Calculated properties

P substituting for Mo at the coincidence interface of tetragonal MoSi2(110) with N-terminated TiN(111), one solute atom per 0.71 nm², matched at 4:9 surface cells, rotated by 0.1°, TiN strained by 0.9% and 0.6% | DFT-PBEsol (remark: not checked against measurements; an idealized interface, with no sites tried inside the TiN; the solute relaxes over 1 Å off that site) | min E_seg vs. substitutional solute in bulk MoSi2 (E_seg < 0: segregation favored) -4.68 eV
phosphorus substituted on an Mo site at the coincidence interface of tetragonal MoSi2(110) with O-terminated low (α) quartz SiO2(0001), substituting for Mo 1.3 Å from the interface plane, one solute atom per 1.59 nm², matched at 9:7 surface cells, rotated by 19°, SiO2 strained by 4.4% and 4% | DFT-r2SCAN (remark: not checked against measurements; an idealized interface, with no sites tried inside the SiO2; the partner has distorted) | bulk-to-segregation-site energy difference for the solute, substitutional in bulk MoSi2 as reference (negative = exothermic segregation) -6.69 eV